First-principles data

At the rMS-RPBEl level, a (010) film of VMo2 (about 11 Å thick ({110} on the underlying cubic axes), with Nb for the outermost V) shows a DOS within ~0.2 eV of EF of 0.788 states/eV per atom.